RuTaO4 (space group P21/c), +3.6% uniaxial strain along [001] by MACE-MPA-0 (machine-learned potential) => volume 10.7 Å³ per atom
SnHf2Sr3O9 (space group P4/mmm) by r2SCAN meta-GGA => hole mass (harmonic mean over directions) 1.330 m_e
WHfEuKO6 (space group F-43m), at 1.5 GPa by DFT (PBEsol) => net moment 0.69 μB per atom
Sn2Mn5ScC2 (space group I4/mmm) by MACE-MPA-0 (machine-learned potential) => shear modulus (Hill average) 65.95 GPa, Young's modulus (Hill average) 161.1 GPa, elastic constant C11 216.2 GPa, elastic constant C12 47.34 GPa, elastic constant C13 32.17 GPa, elastic constant C33 212.9 GPa
GaCr3O (space group Pm-3m), at 5 GPa by DFT (PBEsol) => lattice constant a 3.760 Å, density 7.553 g/cm³, mean distance to the nearest neighbour 2.035 Å, shortest distance from O to its first shell of neighbours 1.880 Å, longest distance from O to its first shell of neighbours 1.880 Å, change in volume -1.942 %
W3NbSSe7 (space group P3m1) by rVV10 => density of states within about 0.4 eV of the Fermi level 0.218 states/eV per atom
SrCaO4 (space group I422) by DFT (PBEsol) => lowest optical phonon at the zone centre (negative if imaginary) 162.5 cm⁻¹
RuCoGeSi (space group Pmn21) by DFT (PBEsol) => net moment 0.11 μB per atom
cubic calcium titanium oxide (space group Pm-3m), started as Cmmm by r2SCAN meta-GGA => energy of formation -3.43 eV per atom [lab value: CaTiO3 (β): formation enthalpy -1660.6 kJ/mol (298 K)]
Heusler GaMnCo2 (space group Fm-3m) by RPBE => net moment 1.04 μB per atom [lab value: saturation moment per atom 1.01 μB (cubic Heusler)]
NbTiSi4 (space group Amm2), -1.5% biaxial strain in the (001) plane by MACE-MPA-0 (machine-learned potential) => energy relative to the unstrained cell 7.583 meV/atom, mean in-plane stress, positive in tension -5.612 GPa
delta-tungsten mononitride by r2SCAN meta-GGA => lowest optical phonon at the zone centre (negative if imaginary) 475.2 cm⁻¹